Simulation summary

At the optB88-vdW level, tantalum at the niobium position (site 2 of 2) in HfNb2Mo3N6 (#149) (on 1 of 6 sublattice sites) (remark: doubtful: it includes the strain energy of another functional's geometry) shows a substitution energy of -0.1 eV. At the r2SCAN+rVV10 level, Mo substituting for V (site 1 of 2) in VSb2Se4 (P-1) (1 in 4) (remark: doubtful: it includes the strain energy of another functional's geometry) shows a substitution energy of 2.3 eV. At the BEEF-vdW level, bromine at the iodine position (site 2 of 2) in InSnI3 (#63) (on 1 of 18 sublattice sites) (remark: doubtful: it includes the strain energy of another functional's geometry) shows a substitution energy of -0.3 eV. According to r2SCAN+SOC, Sc substituting for Au in Nb3Au (Pm-3n) (1 in 8) has a substitution energy of 1.0 eV. At the OFR2 level, lead at the silicon position (next to 4 Si and 4 Zr) in zirconium disilicide (#15) (on 1 of 20 sublattice sites) (remark: doubtful: it includes the strain energy of another functional's geometry) shows a substitution energy of 1.4 eV. At the PBEsol level, chlorine at the oxygen position in BaSr3Sb2O (#107) (on 1 of 5 sublattice sites) shows a substitution energy of 2.7 eV. At the PET-MAD-S 1.6 (machine-learned potential) level, Ta substituting for Bi in La2BiO2 (I4/mmm) (1 in 5) shows a substitution energy of 5.0 eV. At the PBEsol level, platinum at the silicon position in tetragonal yttrium disilicide (on 1 of 20 sublattice sites) shows a substitution energy of -2.9 eV. According to r2SCAN+SOC, gallium at the silicon position (next to 4 C) in disilicon carbide (#119) (on 1 of 20 sublattice sites) has a substitution energy of 0.0 eV. According to r2SCAN+SOC, iridium at the rhodium position (next to 4 Mg and 4 Y) in MgY2Rh3 (#164) (on 1 of 18 sublattice sites) (remark: doubtful: it includes the strain energy of another functional's geometry) has a substitution energy of 0.3 eV. According to MACE-MPA-0 (machine-learned potential), Co substituting for Cd in Cu2CdSiS4 (Pmn21) (1 in 4) has a substitution energy of 1.2 eV. At the PBEsol level, sodium at the aluminum position (site 1 of 3) in MoAl5 (#182) (on 1 of 40 sublattice sites) shows a substitution energy of 2.1 eV.